Ge5S28Y12 (#1) / DFT-HSE06 / bandgap calculated with spin–orbit coupling (SOC): 1.94 eV; vs observed: Y6Ge2.5S14 (alloy, hexagonal, P63): band gap 1.71 eV